Calculated properties

HSE06 ΔSCF on r²SCAN+rVV10 geometries gives a Ga atom (in C12H31GaN3; bonded to 3 N, and to O of the surface) of reacted Ga(NEt2)3 (turned into C12H31GaN3 (with H from the slab, on O)) on α-cristobalite SiO2(101) with 4.9 single silanols per nm² (coverage 0.61 per nm²) (remark: its lab check passed, but had no case like this; its calibration, in a metal, may not carry over; other products may be lower) a core-level Ga 2p3/2 binding energy (from the vacuum level of the adsorbate-free surface, calibrated to one measured line) of 1123.02 eV.

DFT-r2SCAN gives N added to a regular As-As bond near the interface of Al₂O₃ on the As-terminated (001) face of In₀.₅Ga₀.₅As (in the In₀.₅Ga₀.₅As, 1.2 Å away from interface 1 with Al₂O₃, top (001) face, arsenic termination) (remark: one site in one model; shallow levels aren't counted) a stable charge across the gap of In0.5Ga0.5As of -1 e.

PBEsol with a finer k-mesh on r²SCAN+rVV10 geometries gives a shorted capacitor of wurtzite Al0.67Sc0.33N (0001) on Pt(111) and under Nb-ended NbN(111) (8 cation planes thick, ordered alloy with zigzag chains of the rarer cation, fcc Pt and rock-salt NbN strained to fit the film, abrupt single-domain model, at the top electrode) (remark: the same calculation in r2SCAN+rVV10 missed its lab check; the top electrode is strained by up to 5.0%; a band edge is near the Fermi level in r2SCAN+rVV10, so carriers may spill into the film; includes any change in the interface's bonding) a change in the electron barrier on polarization switching (pointing away from the electrode minus toward it) of 0.95 eV.

HSE06 ΔSCF on r²SCAN+rVV10 geometries predicts that a surface O atom (bonded to Al, and to Si of the adsorbate; level with the adsorbate-free surface's top heavy atom) beside the adsorbed product of the step O-H* + Si2Cl6 → O-Si(SiCl3)Cl2* + HCl (SiCl3 = trichlorosilyl) on (101̄0)-oriented AlN whose outermost Al atoms each carry one OH and whose outermost N atoms each carry one H (θ = 1.08 nm⁻²) (remark: its lab check passed, but had no case like this; the surface is metastable, as it has a lower form; the product may have lower forms) has a core-level O 1s binding energy (from the vacuum level of the adsorbate-free surface, calibrated to one measured line) of 536.37 eV.

DFT-r2SCAN gives an O atom (bonded to 1 In, 1 Ga and 2 Zn; 3.25 Å from the defect) at an O vacancy (charge 0; the missing O was bonded to 2 In and 2 Zn; nearest metals Zn at 1.6 Å, In at 1.9 Å, In at 2.4 Å, Zn at 2.6 Å and Ga at 3.3 Å) in amorphous In-Ga-Zn oxide (In:Ga:Zn = 1:1:2) (remark: such values missed their lab check; a learned potential made the glass) a quadrupole coupling C_Q of ¹⁷O of 2.00 MHz and a field-gradient asymmetry η of 0.79.

PBEsol on HSE06 geometries predicts that the Ga(Al)–Cuᵢ pair in alpha-Al₂O₃ (charge 0, spin 1/2, about C3 symmetry, nucleus: Al with 6 O at 1.87 to 1.95 Å and 1 Cu at 2.28 Å, 4.37 Å from the atom with the most spin) (remark: this charge is never the stable one) has a quadrupole coupling eQVzz/h of ²⁷Al of -3.29 MHz and a net spin on the atom (in its Voronoi cell) of 0.002 electrons.

r²SCAN+rVV10 gives a 5-atom Sn cluster on Si(100)-(2×1), with one H on each dimer atom (lowest flat-lying form) (remark: the flat form isn't level) a shortest Sn-Sn distance within the cluster of 2.83 Å, a shortest distance to a surface H atom of 2.70 Å, a net Bader charge on the cluster of 0.12 e, a net Hirshfeld spin moment on the cluster of 2.0 μB and an adhesion energy against the free cluster frozen in this shape (positive if bound) of 0.54 eV.

HSE06 ΔSCF on r²SCAN+rVV10 geometries gives an F atom (bonded to Ta, and to Hf of the surface; F-Ta 2.05 Å, F-surface Hf 2.15 Å) of intact adsorbed TaF5 on amorphous HfO₂ bearing 6.7 OH groups per square nanometer (θ = 0.84 nm⁻²) (remark: its lab check passed, but had no case like this; one small patch, and a learned potential made the glass) a core-level F 1s binding energy (from the vacuum level of the adsorbate-free surface, calibrated to one measured line) of 690.41 eV.

optB86b-vdW on r²SCAN geometries predicts that Rh(Nb) in trigonal Nb₂N (niobium nitride) (P3̄1m) (remark: not checked against measurements) has a solution energy (against bulk Rh and bulk Nb) of 2.13 eV.

HSE06 ΔSCF on r²SCAN geometries predicts that an O atom (neighbours In at 2.03 Å (which has 5 O), In at 2.07 Å (6 O), In at 2.14 Å (6 O); 3.11 Å from the defect) at an O vacancy with one H 4.2 Å away (charge +1; as H on metal; the missing O was bonded to 3 In and 1 Zn; the metals nearest to the vacant site are In at 2.0 Å, In at 2.3 Å, In at 2.5 Å, Zn at 2.6 Å and Zn at 2.6 Å) in amorphous In-Zn-O with In:Zn = 1:1 (remark: not checked against measurements; a learned potential made the glass; without the cell's charged background, about 0.2 eV higher per unit of positive charge) has a core-level O 1s binding-energy shift (relative to its element's mean in the defect-free film) of -0.28 eV.

LAK with a full core hole on r²SCAN geometries predicts that an O atom (neighbours Ga at 1.85 Å (which has 4 O), Ga at 1.89 Å (5 O), Ga at 2.06 Å (6 O)) in amorphous Ga-Zn oxide (Ga:Zn = 5:1) (defect-free, quenched sample 6, 1 eV broadening, energy scale calibrated to ZnO's measured peak) (remark: not checked against measurements; a learned potential made the glass) has a peak cross-section of the O K-edge absorption (1st of 4 peaks) of 1.14 Mb, a peak cross-section of the O K-edge absorption (2nd of 4 peaks) of 0.85 Mb, a peak cross-section of the O K-edge absorption (3rd of 4 peaks) of 0.54 Mb and a peak cross-section of the O K-edge absorption (4th of 4 peaks) of 0.54 Mb.

RPBE//r²SCAN+rVV10 gives the ligand transfer F* + HfCl4 → Cl* + HfFCl3, which hands Cl to a top Zn atom (originally bonded to 4 F and 1 O) on fluorinated wurtzite ZnO(10-10), with 11.9 F per nm² (1.34 nm² cell) (remark: r2SCAN+rVV10 missed its lab check on barriers; a higher saddle may lie on the way; a more strongly bound state lies off this path; the saddle may be that of another motion; the surface is metastable, as it has a lower form) an overall barrier (largest rise from any state to a later one, desorption included) of 0.58 eV.

rev-vdW-DF2 on r²SCAN+rVV10 geometries predicts that the reaction Si-H + H2 → Si-H + H2 of one molecule with one Si-H bond in hydrogenated amorphous SiCN with 21 atomic percent hydrogen (simulated as Si₄₆N₃₂C₂₆H₂₈) (one representative site: d(Si–H) = 1.49 Å, attacked Si neighbors 1 H + 1 N + 2 C, leaving H neighbors 1 Si) (remark: not checked against measurements; the glass is a bond-switching model; this glass's gap and easiest reactions may be those of defects) has an energy of the molecule beside the bond before it reacts (relative to the free gas and the empty glass) of 0.17 eV.

r²SCAN with a full core hole predicts that an O atom (of a hydroxyl; neighbours Ga at 1.93 Å (which has 5 O), In at 2.21 Å (6 O), Ga at 2.34 Å (5 O); H at 0.983 Å; 0.98 Å from the defect) at interstitial H (charge +1; as a hydroxyl; nearest metals Ga at 2.4 Å, In at 2.6 Å, Ga at 2.8 Å, Ga at 2.9 Å and In at 3.0 Å) in amorphous In-Ga oxide (In:Ga = 2:1) (1 eV broadening, energy scale calibrated to ZnO's measured peak) (remark: such values missed their lab check; a learned potential made the glass) has an onset of the O K-edge absorption (where the cross-section reaches 0.25 Mb) of 533.70 eV, a centroid of the O K-edge absorption (over 528 to 548 eV) of 539.60 eV, a peak energy of the O K-edge absorption (1st of 2 peaks) of 537.3 eV and a peak energy of the O K-edge absorption (2nd of 2 peaks) of 539.4 eV.

HSE06 on r²SCAN geometries predicts that an O atom (bonded to 1 In and 3 Zn at 1.94 to 2.16 Å) in amorphous In-Zn-O with In:Zn = 1:3 (defect-free quenched configuration #6) (remark: such values missed their lab check; a learned potential made the glass) has a quadrupole coupling C_Q of ¹⁷O of -1.62 MHz.

DFT-r2SCAN predicts that a near-interfacial H_i defect in the SiO₂-on-Si(001) structure (model #2) (1.4 Å into the Si from interface 1, bonded to 2 Si at charge +1, bonded to 1 Si at charge -1) (remark: one site in one model; shallow levels aren't counted; includes a wider rearrangement of the stack) has a stable charge with the Fermi level at the VBM of Si of 1 e and a stable charge with the Fermi level at the CBM of Si of -1 e.

ωB97M-V//r²SCAN+rVV10 predicts that the reaction Hf(NMe2)* + F* + Ga(NMe2)3(g) → Hf(NMe2)2* + GaF(NMe2)2(g) at a top Hf atom (originally bonded to 6 F) on HfF₄(1̄11) slab (surface area of 1.78 nm² per cell) (remark: not checked against measurements; a state may be metastable) has a reaction energy of the ligand's uptake of 0.21 eV.

B3LYP-D4/C-PCM predicts that the second transition state for Si–N bond cleavage by aqueous F⁻ in the SiCN cluster model Si(OH)₃-N(CH₃)SiH₃ (3 further explicit waters, etchant at 1 mol/L, associative path; at this point: H transfer) has a Si-N distance (bond to the leaving group) of 1.895 Å and a magnitude of the imaginary frequency of 1044 cm-1.

r²SCAN+rVV10 predicts that the etch step F2(g) → F (on 1 Ge) + F (on 1 O) (F2 breaking its F-F bond) on clean rutile GeO₂(110) surface (simulation cell of 1.07 nm²) (remark: not checked against measurements; no saddle was found; sensitive to the slab's thickness; the barrier from the intact adsorbed state is unknown) has an activation barrier (from the start of the path) of 0.00 eV.

transition-state theory with Eckart tunneling on ωB97M-V//ωB97X-D3(BJ) predicts that the protonolysis channel of the gas-phase Ti(CH₃)Cl₃ + CH₃CH(CH₃)OH reaction leading to Ti(CH₃CH(CH₃)O)(CH₃)Cl₂ + HCl (remark: this method missed its lab check on rates) has a log10 of the rate constant in cm³ molecule⁻¹ s⁻¹ (100 °C, high-pressure limit) of -17.0, a log10 of the rate constant in cm³ molecule⁻¹ s⁻¹ (200 °C, high-pressure limit) of -16.7, a log10 of the rate constant in cm³ molecule⁻¹ s⁻¹ (300 °C, high-pressure limit) of -16.5 and a log10 of the rate constant in cm³ molecule⁻¹ s⁻¹ (400 °C, high-pressure limit) of -16.3.

harmonic transition-state theory on rev-vdW-DF2 gives the reaction CHCHCHCHCCHCH* + O* → CHCHCCHCHCHC* + OH* on the Rh(100) surface (remark: this method missed its lab check on barriers) a log10 of the forward rate constant in s⁻¹ (200 °C, per site at unit coverages) of 4.5, a log10 of the forward rate constant in s⁻¹ (300 °C, per site at unit coverages) of 5.9, a log10 of the forward rate constant in s⁻¹ (400 °C, per site at unit coverages) of 6.9 and a log10 of the backward rate constant in s⁻¹ (300 °C, per site at unit coverages) of 3.7.

DFT-HSE06 predicts that nitrogen substituting for oxygen together with added hydrogen near the amorphous SiO₂/amorphous InGaZnO₄ interface (in the amorphous InGaZnO₄, 6.5 Å away from interface 1) (remark: one site in one model; the passivant doesn't stay bonded at the defect; this method missed its lab check) has an isotropic N-14 hyperfine coupling of the atom with the most spin (charge state +5) of 57.5 MHz.

optB86b-vdW predicts that a GaSe-like AlTe monolayer supported on a polar α-In₂Se₃-like In₂S₃ monolayer (GaSe-type AlTe on the fourfold side of the polar layer, 1×1 on 1×1, polar layer strained, dipole pointing toward it) (remark: not checked against measurements) has a valence band offset (GaSe-type AlTe's edge minus the polar layer's) of 0.166 eV and a valence band edge of GaSe-type AlTe relative to the vacuum below the polar layer of -6.985 eV.

TASK on r²SCAN geometries gives 4H-SiC (P63mc) with Mg on 1.56% of the C sites (7.6×10²⁰ cm⁻³) (periodic array of neutral dopants, site beside 4 Si (hexagonal), at the undoped r2SCAN lattice, site symmetry m, no spin-orbit coupling) (remark: not checked against measurements; another form is close in energy, and other methods may prefer it) a calculated mean energy of the third-lowest minority-spin impurity band in the gap (above the valence band edge) of 2.90 eV, a calculated bottom of the third-lowest minority-spin impurity band in the gap (above the valence band edge) of 2.75 eV, a calculated top of the third-lowest minority-spin impurity band in the gap (above the valence band edge) of 3.09 eV, a filling of the third-lowest minority-spin impurity band in the gap of 0.0 %, a share on Mg of the third-lowest minority-spin impurity band in the gap of 8 % and a share on Mg's neighbors of the third-lowest minority-spin impurity band in the gap of 42 %.

r²SCAN on r²SCAN+rVV10 geometries gives Y_Hf at the 180° domain wall on (010) in polar orthorhombic HfO₂ (space group Pca2_1) (tetragonal pattern not reversed, polar layers in register, biaxially strained -2% across the polar axis, charge -1, defect at (0, 0, 0) of the non-polar parent's unit cell, 52 Å² of wall per defect, wall moves with O kept in its cation tetrahedron) (remark: not checked against measurements) a barrier for the same area of wall without the defect of 0.190 eV.

PBEsol at r²SCAN's lattice gives the Be(Ga)–Si(Ga) pair in zincblende GaAs (charge state 0, Cs symmetry) a mean distance from Be to 4 As neighbours (for the defect's Be, 64-site cell, one k-point) of 2.290 Å and a mean distance from Si to 4 As neighbours (for the defect's Si, 64-site cell, one k-point) of 2.410 Å.

DFT-r2SCAN predicts that N on O's site next to Si on Y's site in cubic Y2O3 (Ia-3) (charge +2, C1 symmetry, local vibrational mode: the 4th highest of 5) (remark: its lab check passed, but had no case like this) has a harmonic wavenumber of 757 cm-1, a harmonic wavenumber (³⁰Si in place of ²⁸Si at the defect's Si) of 754 cm-1, a harmonic wavenumber (¹⁵N in place of ¹⁴N at the defect's N) of 755 cm-1 and a harmonic wavenumber (¹⁸O in place of ¹⁶O at an O 1.68 Å from the defect's Si) of 735 cm-1.

transition-state theory with Eckart tunneling on PBE0-D3(BJ)//ωB97X-D3(BJ) predicts that the gas-phase protolysis Ti(N(CH3)2)3Cp + CH3OH → Ti(N(CH3)2)3(CH3O) + CpH (remark: the same calculation in ωB97M-V missed its lab check on rates; part of the path wasn't followed, so the barrier may be higher) has a log10 of the rate constant in cm³ molecule⁻¹ s⁻¹ (100 °C, high-pressure limit) of -22.4, a log10 of the rate constant in cm³ molecule⁻¹ s⁻¹ (200 °C, high-pressure limit) of -20.9, a log10 of the rate constant in cm³ molecule⁻¹ s⁻¹ (300 °C, high-pressure limit) of -19.9 and a log10 of the rate constant in cm³ molecule⁻¹ s⁻¹ (400 °C, high-pressure limit) of -19.1.

r²SCAN+rVV10 gives a ferroelectric o-phase (Pca21) Hf₀.₅Zr₀.₅O₂ (001) layer between two grounded Ta-terminated TaN (111) contacts (8-cation-plane film, ordered alloy, TaN (rock salt) strained in-plane to the film, abrupt interfaces, single domain, P referenced to cubic fluorite, top interface short of 1/2 O per outermost cation, P pointing away from the top interface) (remark: not checked against measurements; an electrode reconstructed) an out-of-plane polarization in the film's middle as a share of the bulk's of 108 %.

RPBE//r²SCAN+rVV10 predicts that the reaction N-H* + N-Sn(NMe2)3* → (N)2Sn(NMe2)2* + HNMe2 (later ligand exchange; following N-H* + Sn(NMe2)4 → N-Sn(NMe2)3* + HNMe2; the grafted Sn is bonded to one NH of the surface) on β-Si₃N₄(0001) terminated with 6.0 NH₂ and 6.0 NH groups per nm² (in-plane supercell area of 1.50 nm²) (remark: not checked against measurements; may be largely strain) has a reaction energy (to the separated products) of -0.16 eV, a reaction energy (to the adsorbed products, before desorption) of 0.26 eV and a desorption energy of the gaseous product of -0.41 eV.

PBEsol on r²SCAN geometries gives an extra Mo atom in amorphous ZrO2 (charge +4, Fermi level at mid-gap, mean over cells' lowest sites) (remark: not checked against measurements; a learned potential made the glass) a solution energy (against bulk Mo) of -0.24 eV and a solution energy (against a free Mo atom) of -7.36 eV.

optB88-vdW//rev-vdW-DF2 predicts that CH₃CH₂OH on Ir(111) in the presence of preadsorbed EtCp (1.9 ligands/nm²) (in-plane cell area 1.61 nm²) (remark: the same calculation in rev-vdW-DF2 missed its lab check on clean surfaces; the clean surface's cell may differ in width; it binds differently on the clean surface) has a change in adsorption energy from the clean surface (positive if weaker) of 0.02 eV.